With SOGGA11, we obtain for hexagonal Ti3MoN4 (P-6m2) a volume of 9.8 Å³/atom.
Calculations on orthorhombic LaZnGa (Ima2) with GGA-PBEsol yield a volume of 21.6 Å³/atom.
With GGA-PBEsol, we obtain for tetragonal Mg2AuNi (P4/mmm) a volume of 15.5 Å³/atom.
Calculations on orthorhombic La2Ag2ZnHgGa4 (C222) with LDA yield a volume of 19.9 Å³/atom.
Calculations on cubic Mo6PtIr (Pm-3) with r²SCAN yield a volume of 15.4 Å³/atom.
With optPBE-vdW, we obtain for trigonal MgScTi (P3m1) a volume of 21.2 Å³/atom.
Calculations on tetragonal YTaAs (I4/mmm) with GGA-PBEsol yield a volume of 19.8 Å³/atom.
With HSE, we obtain for monoclinic CuAlW2O8 (C2/c) a volume of 10.6 Å³/atom.
With PET-MAD-S 1.6 (machine-learned potential), we obtain for Zn4TeSe3 (P-43m) a volume of 24.1 Å³/atom.
With BLYP, we obtain for orthorhombic BaSr2S3 (Immm) a volume of 32.7 Å³/atom.
Calculations on triclinic CdHg5S2Se4 (P1) with r2SCAN+D3(BJ) yield a volume of 27.8 Å³/atom.
With GGA-PBEsol, we obtain for HgPb3STe3 (R3m) a volume of 39.2 Å³/atom.